When the aqueous cleavage of the Si-N bond of Si(OH)2-NH in the ring Si(OH)2NH(SiH2NH) (a cluster model of silicon nitride) by water (3 further explicit waters, in pure water, associative path) is calculated with DLPNO-CCSD(T)/CBS//B3LYP-D4 plus ωB97M-V/SMD solvation (remark: this method missed its lab check; in ωB97M-V/SMD it lies below a neighboring minimum, so is no barrier from that side), the free energy of the second transition state (Si–N bond breaking and 3 hydrogen transfers) with respect to the isolated reactants at 25 °C is 39.5 kJ/mol.
We ran ωB97M-V/C-PCM//B3LYP-D4 on aqueous Si-N acid hydrolysis of Si(NH2)2F-NHSiH3 (SiN cluster model) with H3O⁺ (6 further explicit waters, etchant at 1 mol/L, associative path) (remark: this method missed its lab check; in ωB97M-V/SMD it lies below a neighboring minimum, so is no barrier from that side) and found that its relative Gibbs energy of TS2 (2 H transfers, 25 °C, separated reactants = 0) is -14.7 kJ/mol and its Gibbs free energy of TS5 (H transfer) relative to the separated reactants at 25 °C is -39.6 kJ/mol.
When Y–O bond cleavage in YF2(H2O)-OY(OH)2(H2O) (a cluster model of Y2O3) by HF in aqueous solution (3 further explicit waters, etchant at 1 mol/L, a path on which the metal first binds the new group) is calculated with ωB97M-V/C-PCM//B3LYP-D4 (remark: this method missed its lab check; in ωB97M-V/SMD it lies below a neighboring minimum, so is no barrier from that side; includes the metal's uptake of water; the metal may hold too few waters; forms with a further bridge, which can be much lower, were left out), the relative Gibbs energy of TS2 (2 H transfers, 25 °C, separated reactants = 0) is -116.3 kJ/mol.